First-principles data

Calculations on MgZnO2, Pmc2₁ phase, with 3.12% of O replaced by H (1.3 × 10^21 cm^-3) (ordered alloy, periodic array of neutral dopants, site beside 2 Mg and 2 Zn, at the undoped r2SCAN lattice, site symmetry m, no spin-orbit coupling) with r2SCAN (remark: not checked against measurements; another form is close in energy, and other methods may prefer it; the Fermi level is uncertain) yield an EF − E_CBM of 0.778 eV.

With HSE06, we obtain for oxygen vacancy near the a-La2O3/a-SiO2 interface (d = 3.3 Å from interface 1 into a-SiO2, local coordination 2 × Si) (remark: one site in one model; not converged with the cell's size; this method missed its lab check; includes rebonding) a mass-weighted distortion ΔQ (0/-2) of 16.4 amu^½ Å.

With HSE06 on r2SCAN geometries, we obtain for an extra Ba atom in porous organosilicate dielectric (SiCOH) with 2 CH3 : 3 Si (+1 charge state, Fermi level at the middle of the gap, averaged over supercells using the most stable site in each) (remark: not checked against measurements; the glass is a bond-switching model) a solution energy relative to a free barium atom of -2.58 eV.

With HISS, we obtain for the vacancy–H complex (V_O–H_i) in baddeleyite-type hafnium oxide (O sublattice position coordinated by 3 Hf atoms, mean separation 2.08 Å, total spin magnetization 1 μB (charge state +2), 0 μB (charge state +1), metastable state of the +2 defect) (remark: one charge is never the lowest (negative U); the pair isn't bound at some charges) a total mass-weighted distortion ΔQ (+2/+1) of 3.54 amu^½ Å and a max. atomic displacement, +2/+1 of 0.16 Å.

Calculations on Zn on Al's site next to interstitial H in wurtzite AlN (space group P63mc) (net spin 1 μB at charge -1 and 0 μB at charge -2) with r2SCAN (remark: one charge is never the lowest (negative U); the pair isn't bound at some charges; this method missed its lab check) yield a charge-state transition level (-/2-) referenced to the VBM of 2.35 eV and a charge-state transition level (-/2-) under the CBM of 2.56 eV.

Calculations on oxygen interstitial close to the amorphous HfO2/amorphous InGa3Zn2O8 interface (0.0 Å into amorphous HfO2 from interface 2, bonded to 2 O at charge +2 and to 2 Hf + 1 In + 1 Zn at charge -2) with HSE06 (remark: one site in one model; a metastable level; includes a wider rearrangement of the stack; the defect moves or rebonds away from this site; not converged with the cell's size; this method missed its lab check; includes rebonding) yield a Franck–Condon (vertical) transition level from charge -1 to -2, above Ev of a-InGa3Zn2O8 of 3.42 eV, a reorganization energy in the final charge state, q = -1 → -2 of 1.90 eV and a mass-weighted distortion ΔQ (-1/-2) of 32.5 amu^½ Å.

Calculations on Ag on Ti's site in tetragonal SrTiO3 (space group I4/mcm) (charge -3, atom: O with 1 Ti at 1.78 Å, 1 Ag at 2.22 Å and 4 Sr at 2.49 to 3.09 Å, 2.2 Å from the defect) with PBEsol ΔSCF on r2SCAN geometries (remark: such values missed their lab check) yield an O 1s BE shift referenced to the same crystallographic site in the pristine host of -0.19 eV and an O 1s BE shift referenced to the mean over O sites in the pristine host of -0.20 eV.

With LAK on r2SCAN geometries, we obtain for a Ga atom (bonded to 5 O; 3.63 Å from the defect) at an O vacancy holding two H (charge +2; as one H on metal and a hydroxyl; the missing O was bonded to 3 Ga; nearest metals Ga at 1.8 Å, Ga at 1.8 Å, Ga at 2.3 Å, Ga at 2.9 Å and Ga at 3.3 Å) in amorphous Ga2O3 (a-Ga2O3) (remark: such values missed their lab check; a learned potential made the glass) a ⁷¹Ga quadrupolar coupling constant C_Q of 19.1 MHz.

Calculations on the band of the O-H stretch of hydrogen-bonded OH bonded to Hf and Si (one mode per cell) at the reacting site before the step O-HfI3* + NH3 → O-HfI2(NH2)* + HI (earlier: HfI4 binds at O-H and loses I as HI) on α-cristobalite SiO2(101) with a single-silanol density of 4.9 nm⁻² (cell covering 1.6 square nanometres) with PBEsol (remark: not checked against measurements) yield a per-cell infrared absorption intensity for light polarized normal to the surface of 8.8 km/mol.

With PBEsol, we obtain for O GB diffusion in bcc Mo (along the Σ3(112)[1-10] STGB) (remark: the same calculation in r2SCAN missed its lab check; the path in the bulk is nearly flat, and its top is unsure) an activation energy in the easiest direction minus the bulk value of 0.91 eV and an activation energy in the easiest direction minus the bulk value, plus the segregation energy of -0.61 eV.

Calculations on the B–Mg complex (B_Si–Mg_Si) in beta-silicon nitride (space group P63/m) (charge 0, spin 1/2, about C1 symmetry, nucleus: Si with 4 N at 1.70 to 1.92 Å, 2.72 Å from the atom with the most spin) with PBEsol on HSE06 geometries (remark: the isotropic part lacks core polarization) yield an isotropic hyperfine constant a(²⁹Si) of -40.4 MHz and an anisotropic ²⁹Si hyperfine constant b (A∥ = a + 2b) of -3.81 MHz.

With harmonic transition-state theory on optB88-vdW//rev-vdW-DF2, we obtain for the surface reaction CH3CH(CH3)OH* → CH3C(CH3)OH* + H* on the (111) face of iridium at an initial methylcyclopentadienyl (MeCp) coverage of 1.9 nm⁻² (1.61 nm² of surface per periodic cell) (remark: the same calculation in rev-vdW-DF2 missed its lab check on clean surfaces' barriers; any barrier to entering the layer is left out; may be too fast, as any rise to the separated fragments isn't counted) a decadic logarithm of the reactive sticking coefficient at 300 °C in the absence of blocking by the layer of -3.1.

With r2SCAN with semicore states, we obtain for an O atom (bonded to 2 Ga and 1 Zn at 1.83 to 1.96 Å) in amorphous mixed oxide of indium, gallium and zinc in the atomic proportions 2:1:2 (quenched structure 7, no defects) (remark: such values missed their lab check; a learned potential made the glass) a ¹⁷O C_Q of 4.89 MHz.

With B3LYP-D4/C-PCM, we obtain for the third transition state in the aqueous cleavage of the Si-N bond of Si(NH2)(OH)2-N(SiH3)2 (a cluster model of silicon nitride) by two HF (3 further explicit waters, etchant at 1 mol/L, its parts already together, associative path; at this point: 2 H transfers) an interatomic distance r(Si-N) for the bond to the departing group of 1.838 Å and an imaginary-mode frequency νi (magnitude) of 629 cm⁻¹.

Calculations on random substitution of aluminum by arsenic in cubic aluminum (Al) (space group Fm-3m) (c = 12.0/100 per lattice site, no phonons, direction-averaged) with LDA + Kubo-Greenwood on PBEsol geometries yield a residual (zero-temperature) resistivity of 18.1 μΩ·cm and a residual electrical resistivity normalized by defect concentration of 1.5 μΩ cm per % of sites.

With r2SCAN with semicore states, we obtain for an In atom (bonded to 5 O at 2.05 to 2.18 Å) in amorphous In-Zn mixed oxide with a molar In-to-Zn ratio of 2:1 (quenched structure 4, no defects) (remark: such values missed their lab check, which had only other elements; a learned potential made the glass) a C_Q(¹¹⁵In) of -150 MHz.